Compound  Symmetry  Case  Theory  Change in volume [%]
tetragonal TiMoRu3Co3  #99  at 4 GPa  DFT (r2SCAN)  -1.420
YTaO4  P-4m2  at 12 GPa  DFT (PBEsol)  -5.379
tetragonal SrTi2SnO6  #123  at 1.5 GPa  DFT (r2SCAN)  -0.770
hexagonal Mg4Ga2O7  #194  at 4 GPa  DFT (PBEsol)  -2.536
CdSc2SnO6  P-6m2  at 6 GPa  DFT (r2SCAN)  -4.091
ilmenite LiNbO3  -  at 8 GPa  DFT (PBEsol)  -7.693
hexagonal ordered W0.5Mo0.5S2  #187  at 0.5 GPa  PBE+D3(BJ)  -0.938
Ga2NP  R3m  at 9 GPa  DFT (PBE)  -7.361